Computed values

* AuAl in P4/nmm, (100) surface, 10.6 Å film: PBEsol density of electronic states g(E) within roughly 0.2 eV on either side of the Fermi level 0.315 states/eV per atom
* ULi₄O₅(110) in I4/m, 9.5 Å film: HSE06 surface energy σ 0.48 J m⁻²
* In(112̄0) in P6₃/m, 8.8 Å film: PBEsol mean distance to the closest neighbouring atom 3.062 Å, slab thickness d between the centres of the outermost atoms 7.939 Å, shortest interatomic contact 2.990 Å
* InAu₄Si(100) in P1̄, 8.9 Å film: PBEsol mean distance to the closest neighbouring atom 2.508 Å, slab thickness d between the centres of the outermost atoms 7.128 Å, shortest interatomic contact 2.390 Å
* BiGaPd₂Ti₂(110) in I4̄2d, 6.5 Å film: r²SCAN work function Φ 4.13 eV
* Ga₂RhRu in P4/mmm, neutral rhodium on the gallium site, 32-atom cell, from the pure elements: PBEsol defect formation energy 1.84 eV
* VHf₆As₂(101̄0) in P6̄2m, 19.1 Å film: r2SCAN+SOC density of electronic states g(E) within roughly 0.2 eV on either side of the Fermi level 0.818 states/eV per atom
* Cu₈Pt(001) in I4/mmm, 5.4 Å film: r²SCAN (remark: doubtful) work function Φ 4.70 eV
* ordered Sr₀.₇₅Ca₀.₂₅Al₂ in P3m1, sodium substitutional on strontium (next to 12 Al and 4 Sr), 1 in 9: HSE06 density of electronic states g(E) within roughly 0.4 eV on either side of the Fermi level 0.399 states/eV per atom
* Al₂CoTeO₈ in Cmmm: HSE06 (remark: doubtful: it includes the strain energy of another functional's geometry) E_f -1.85 eV per atom
* CrCsSe₂(112̄0) in R3̄m, 5.8 Å film: r²SCAN mean distance to the closest neighbouring atom 2.765 Å, slab thickness d between the centres of the outermost atoms 5.337 Å, shortest interatomic contact 2.430 Å
* Na2ScSbSe2S2 in P2/m: vdW-DF E_f -1.35 eV per atom
* Ni₂RuVSi₅ in Imm2: r²SCAN mass density 5.500 g/cm3, mean distance to the closest neighbouring atom 2.346 Å, V–neighbour distance averaged over the 10 closest atoms 2.616 Å
* Ca₂LiNSe in P4/mmm, germanium substitutional on nitrogen, 1 in 8: GAM (remark: doubtful: it includes the strain energy of another functional's geometry) substitution energy E_sub 3.57 eV
* ordered Ba₀.₅Sr₀.₁₂₅Ca₀.₃₇₅Te in R3̄m: r²SCAN harmonic average of the effective mass of holes over crystal directions 0.401 m0, formation energy referenced to the R3̄m phases of BaSrTe₂ and BaCaTe₂ 3.833 meV per atom
* In5N2PAs2 in Imm2: r²SCAN density of electronic states g(E) within roughly 0.2 eV on either side of the Fermi level 0.025 states/eV per atom
* Pt₃Co₂ in I4/mmm: PBEsol polycrystalline transverse sound velocity 2.641 km s⁻¹, Debye temperature from elastic constants 369.8 K
* In₂ScYN₄(100) in I4̄m2, 9.4 Å film: r²SCAN mean distance to the closest neighbouring atom 2.255 Å, slab thickness d between the centres of the outermost atoms 7.211 Å, shortest interatomic contact 2.179 Å
* ZnLi₄N₂ in R3̄m: PBEsol Debye temperature from elastic constants 620.5 K
* ordered Cd₀.₇₅Zn₀.₂₅S₀.₇₅Te₀.₂₅(010) in Cm, 8.3 Å film: PBEsol ionisation energy 5.82 eV
* AlTa₄Si in I422: PBEsol density of electronic states g(E) within roughly 0.2 eV on either side of the Fermi level 0.616 states/eV per atom, GH 120.8 GPa, aggregate Young's modulus Y (VRH) 303.6 GPa, c11 326.0 GPa, c12 171.1 GPa, c13 128.1 GPa
* InSbTe₃ in P2/m, free-standing 2D crystal, 2 layers: rev-vdW-DF2 work function Φ 5.28 eV
* MoSnSe₄ in Cm, free-standing 2D crystal, 4 layers: r²SCAN work function Φ 5.57 eV
* Au₂MgF₈ in C2/m: LDA (remark: doubtful) harmonic average of the effective mass of holes over crystal directions 4.614 m0
* SnZnMgO₄ in Imma, neutral magnesium on the tin site, 28-atom cell: PBEsol (remark: doubtful: the moment doesn't fit the electron count, so bands are partly filled on this k-mesh) net μ_spin per cell 0.997 μ_B, max. atomic spin moment ms 0.118 μ_B
* Co₈CN₃ in C2/m: r²SCAN mean atomic volume 9.0 Å3/atom
* Rb2K2CdP2 in R-3m, Ba substituting for Rb, 1 in 8: PET-OMat-S (machine-learned potential) substitution energy E_sub -0.67 eV
* CdI2-type ZrTe₂, tin substitutional on zirconium, 1 in 9: LDA density of electronic states g(E) within roughly 0.4 eV on either side of the Fermi level 0.385 states/eV per atom
* AlTi₃C in R3̄m, tungsten substitutional on aluminum, 1 in 7: r2SCAN+SOC density of electronic states g(E) within roughly 0.4 eV on either side of the Fermi level 0.566 states/eV per atom
* Cu₂Au₃Zr₃(101̄0) in P6̄2m, 5.9 Å film: PBEsol surface energy σ 2.18 J m⁻²
* La₂SeF₂Cl₂ in R3̄m, free-standing 2D crystal, 1 layer: r2SCAN+rVV10 average electron effective mass 0.76 m0
* Ag₂Ti in P6/mmm: PBEsol lowest optical-branch frequency at the BZ center (negative for an imaginary mode) 18.24 cm^-1